With r2SCAN on HSE06 geometries, we obtain for a nearest-neighbor C_O–Ta_Hf pair in ordered Hf0.5Zr0.5O2 [Pc] (polar orthorhombic phase, Hf and Zr in alternate (001) planes, charge 0, spin 1/2, on the O site with 2 Hf and 1 Zr at a mean 2.11 Å, about C1 symmetry, nucleus: Hf with 6 O at 2.05 to 2.25 Å and 1 C at 2.23 Å, 2.23 Å from the atom with the most spin) (remark: hardly checked against measurements for such a metal; this charge is never the stable one; the isotropic part lacks core polarization) an isotropic hyperfine coupling constant of ¹⁷⁷Hf of -15.9 MHz and a ¹⁷⁷Hf dipolar HFC A_dip (A∥ = A_iso + 2A_dip) of 0.58 MHz.

With DD-PBE0 on HSE06 geometries, we obtain for the point defect Ta_Hf in hafnium(IV) oxide [Pca21] (charge -2, spin 1/2, about C1 symmetry, nucleus: Hf with 7 O at 2.04 to 2.24 Å, 3.38 Å from the atom with the most spin) (remark: hardly checked against measurements for such a metal; this charge is never the stable one; the electron may be partly the host's own; the isotropic part lacks core polarization) an isotropic hyperfine coupling constant of ¹⁷⁷Hf of 27.4 MHz and a ¹⁷⁷Hf dipolar HFC A_dip (A∥ = A_iso + 2A_dip) of -0.68 MHz.